Calculated properties

According to r2SCAN ΔSCF, a Ga atom (neighbours O at 1.82, 1.83, 1.85 and 1.92 Å; nearest metal Ga at 2.84 Å) in amorphous phase of In-Ga-Zn-O with 3:2:1 cation stoichiometry (defect-free, melt-quenched sample 7) (remark: not checked against measurements; a learned potential made the glass) has a core-level Ga 2p binding-energy shift (relative to its element's mean in the defect-free film) of 0.14 eV.
At the r2SCAN ΔSCF on r2SCAN+rVV10 geometries level, an O atom (bonded to C and Hf, and to Zr of the surface; one of 2 alike) of intact adsorbed Hf(OMe)4 on hydroxylated m-ZrO<sub>2</sub>(-111) slab with 4.5 bridge-bonded OH per nm² of surface (0.75 nm⁻² coverage) (remark: its lab check passed, but had no case like this; a bond of the surface opens) shows a core-level O 1s binding energy (from the vacuum level of the adsorbate-free surface, calibrated to one measured line) of 536.23 eV, a core-level O 1s binding-energy shift (relative to the substrate's own line) of 1.57 eV, an initial-state part of the O 1s shift (relative to the substrate's own line) of 0.69 eV and a final-state (screening) part of the O 1s shift (relative to the substrate's own line) of 0.88 eV.
According to TASK, an N dangling bond (backed by two Si) near the interface of Si3N4 on GaN(1-100) (distance from interface 2 into the amorphous Si<sub>3</sub>N<sub>4</sub>: 3.4 Å) (remark: one site in one model; the same calculation in HSE06 missed its lab check) has a transition level above valence band of GaN (+1/0) of 1.29 eV and a transition level above valence band of GaN (0/-1) of 1.74 eV.
According to CCSD(T)//ωB97X-D3(BJ), the gas-phase ion-pair formation e⁻ + TaCl4(OMe) → TaCl3(OMe)⁺ + Cl⁻ + e⁻ (remark: not checked against measurements) has a thermochemical threshold energy at 0 K of 6.78 eV.